First-principles data

Task: estimate the AM05 result for the (100) surface of Fe4Pd4Ni5 (I4/m) (4.7 Å film) (remark: doubtful: it includes the strain energy of another functional's geometry).
Answer: surface energy 2.48 J/m2

Task: estimate the HSE06 result for Cr substituting for Sn in Cd2SnSe4 (I-4) (1 in 5).
Answer: theoretical widest DOS gap near the Fermi level E$_{F}$ 1.654 eV, theoretical energy separation between the highest filled and lowest empty states 1.654 eV, total spin magnetic moment of the cell 2 μB and maximum local spin moment 2.538 μB

Q: What does PBEsol give for HfZrMoIr (F-43m)?
A: The electronic density of states near the Fermi level (within about 0.2 eV) is 0.831 states/eV per atom, the average Fermi velocity is 3.887 10⁵ m/s, the VRH shear modulus G is 88.49 GPa, the VRH Young's modulus is 231.4 GPa, the C$_{11}$ is 347.8 GPa and the C$_{12}$ is 126.2 GPa.

Task: estimate the vdW-DF-C09 result for antimony on the silicon site (Sb$_{Si}$) in IrTaSi (Pnma) (1/8 substitution).
Answer: electronic density of states near the Fermi level (within about 0.4 eV) 0.366 states/eV per atom

Task: estimate the MS0 result for WVS3Se (#44).
Answer: electronic density of states near the Fermi level (within about 0.4 eV) 0.111 states/eV per atom, spin polarization near the Fermi level -50.44 % and maximum local spin moment 1.086 μB

Task: estimate the PET-OMat-S (machine-learned potential) result for FeZn2Ga6 (P-62m).
Answer: heat of formation 0.00 eV atom⁻¹

Q: What does r2SCAN give for the (100) surface of HfPt8 (I4/mmm) (16.8 Å film)?
A: The average distance from each atom to its closest neighbor is 2.747 angstrom, the slab thickness d between the centres of the outermost atoms is 15.35 angstrom and the smallest interatomic separation is 2.718 angstrom.

Q: What does HSE06 give for Ba4SSe3 (Pmmm)?
A: The theoretical widest DOS gap near the Fermi level E$_{F}$ is 2.875 eV and the theoretical energy separation between the highest filled and lowest empty states is 2.875 eV.

Task: estimate the r2SCAN result for In substituting for Pd (next to 4 Ca and 8 Pd) in CaTaPd6 (P4/mmm) (1 in 24) (remark: doubtful).
Answer: electronic density of states near the Fermi level (within about 0.4 eV) 0.192 states/eV per atom

Task: estimate the PET-OMat-S (machine-learned potential) result for the (100) surface of Ag5Al6 (C2/m) (9.3 Å film).
Answer: surface energy 0.80 J/m2

Task: estimate the PBEsol result for a neutral vacancy on the aluminum sublattice (V$_{Al}$) (next to 2 N) in Al$_{3}$Ga$_{3}$NAs$_{5}$ (Pm) (24 atoms per supercell).
Answer: electronic density of states near the Fermi level (within about 0.4 eV) 0.245 states/eV per atom

Q: What does HSE06 give for Sn substituting for Co in delafossite PdCoO2 (R-3m) (1 in 7)?
A: The electronic density of states near the Fermi level (within about 0.4 eV) is 0.144 states/eV per atom.

Q: What does HSEsol give for a (101) slab of GaNi$_{2}$Hf$_{2}$ (with a thickness of about 12 Å, orientation given in the ordered crystal's own axes)?
A: The WF is 3.60 eV.

Q: What does HSE06 give for the (001) surface of BaPd4Ge4 (I4/m) (7.2 Å film)?
A: The theoretical energy gap is 0.00 eV.

Q: What does LDA give for the (10$\bar{1}$0) surface of CuNiSb$_{2}$ (P$\bar{3}$m1) (7.0 Å slab)?
A: The electronic density of states near the Fermi level (within about 0.2 eV) is 0.599 states/eV per atom.

Task: estimate the PBEsol result for Sn$_{4}$RhIr$_{2}$ (P1).
Answer: cell volume per atom 19.7 A^3/atom